Simulation summary

formula & symmetry & method & n(O 2p) per atom summed over filled states & centre of gravity of the occupied O 2p states with respect to the Fermi energy [eV] & n(S 3p) per atom summed over filled states & centre of gravity of the occupied S 3p states with respect to the Fermi energy [eV] \\
\hline
La4COS2 & P2/m & r2SCAN meta-GGA & 4.8 & -4.70 & 4.5 & -4.21 \\